low-cristobalite SiO2(101) with 4.9 single silanol groups per square nanometre, reaction O-HfCl3* + NH3 → O-HfCl2(NH2)* + HCl (co-reactant's ligand exchange; following O-H* + HfCl4 → O-HfCl3* + HCl; the grafted Hf is bonded to one O and one OH of the surface), 1.63 nm² cell
functional: transition-state theory on RPBE//r2SCAN+rVV10
remark: r2SCAN+rVV10 missed its lab check on barriers; the products lie above the transition state; the saddle may be that of another motion
log10 of the rate of crossing the barrier in s⁻¹ (from the gas at 1 Torr, per free site, 300 °C): -2.9
log10 of the rate of crossing the barrier in s⁻¹ (from the gas at 1 Torr, per free site, 400 °C): -1.8
log10 of the rate constant of crossing the barrier in s⁻¹ (from the adsorbed state, 100 °C): -4.0
log10 of the rate constant of crossing the barrier in s⁻¹ (from the adsorbed state, 200 °C): -0.1
log10 of the rate constant of crossing the barrier in s⁻¹ (from the adsorbed state, 300 °C): 2.5
log10 of the rate constant of crossing the barrier in s⁻¹ (from the adsorbed state, 400 °C): 4.3

Si(110) with hydrogen termination, reaction SnCl2(g) + H* → SnHCl2* (insertion in a surface bond) at a surface Si atom, 1.25 nm² cell
functional: transition-state theory on RPBE//r2SCAN+rVV10
remark: not checked against measurements
log10 of the rate of crossing the barrier in s⁻¹ (from the gas at 1 Torr, per free site, 400 °C): -13.5
log10 of the rate of crossing the barrier in s⁻¹ (from the gas at 1 Torr, per free site, 600 °C): -10.1
log10 of the rate of crossing the barrier in s⁻¹ (from the gas at 1 Torr, per free site, 800 °C): -7.8
log10 of the rate of crossing the barrier in s⁻¹ (from the gas at 1 Torr, per free site, 1000 °C): -6.3